DFT results

compound & symmetry & system & functional & remark & a_iso(⁹¹Zr) [MHz] \\
\hline
monoclinic ZrO2 & P21/c & C on O's site next to Sc on Zr's site, charge 0, spin 1/2, on the O site with 3 Zr at a mean 2.09 Å, about C1 symmetry, nucleus: Zr with 6 O at 2.04 to 2.34 Å and 1 C at 2.41 Å, 2.41 Å from the atom with the most spin & DD-PBE0 on HSE06 geometries & this charge is never the stable one; the isotropic part is numerically unsure by about 3 MHz; the isotropic part lacks core polarization & -18.2 \\